Simulation summary

Q: What does r2SCAN meta-GGA give for a random alloy of Ni2.25Fe0.75P in I-4?
A: The alloy mixing energy E_mix is 22.5 meV per atom, the mixing enthalpy interaction parameter is 0.160 eV per shared site, the net spin magnetization is 0.53 Bohr magnetons per atom, the D_calc is 7.80 g/cm³ and the V/V_Vegard − 1 is 0.9 %.

Task: estimate the r2SCAN meta-GGA result for a chemically disordered alloy of Ti0.75Hf0.25P2 in No. 62.
Answer: alloy mixing energy E_mix 16.8 meV per atom, mixing enthalpy interaction parameter 0.268 eV per shared site, D_calc 5.33 g/cm³ and V/V_Vegard − 1 0.4 %

Q: What does r2SCAN meta-GGA give for a random alloy of Mg2Ge0.971C0.029 in Fm-3m?
A: The alloy mixing energy E_mix is 11.7 meV per atom, the mixing enthalpy interaction parameter is 1.262 eV per shared site, the D_calc is 3.11 g/cm³ and the V/V_Vegard − 1 is 0.1 %.

Task: estimate the r2SCAN meta-GGA result for a chemically disordered alloy of Y3Ru0.75Rh0.25 in No. 62.
Answer: alloy mixing energy E_mix 1.7 meV per atom, mixing enthalpy interaction parameter 0.036 eV per shared site, net spin magnetization 0.00 Bohr magnetons per atom, D_calc 5.67 g/cm³ and V/V_Vegard − 1 0.0 %

Q: What does r2SCAN meta-GGA give for a random alloy of CuAl0.125In0.875Se2 in I-42d?
A: The alloy mixing energy E_mix is 3.2 meV per atom, the mixing enthalpy interaction parameter is 0.116 eV per shared site, the D_calc is 5.59 g/cm³ and the V/V_Vegard − 1 is 0.0 %.

Task: estimate the r2SCAN meta-GGA result for a chemically disordered alloy of Cr0.25Ti0.75B2 in No. 191.
Answer: alloy mixing energy E_mix 24.7 meV per atom, mixing enthalpy interaction parameter 0.395 eV per shared site, D_calc 4.68 g/cm³ and V/V_Vegard − 1 0.0 %

Task: estimate the r2SCAN meta-GGA result for a random alloy of Zn0.375Mg0.625GeP2 in I-42d.
Answer: alloy mixing energy E_mix 10.6 meV per atom, mixing enthalpy interaction parameter 0.181 eV per shared site, D_calc 3.41 g/cm³ and V/V_Vegard − 1 0.0 %

Task: estimate the r2SCAN+rVV10 result for a chemically disordered alloy of Mg0.104Zn0.896Se in No. 186.
Answer: alloy mixing energy E_mix 5.4 meV per atom, mixing enthalpy interaction parameter 0.116 eV per shared site, D_calc 5.10 g/cm³ and V/V_Vegard − 1 0.0 %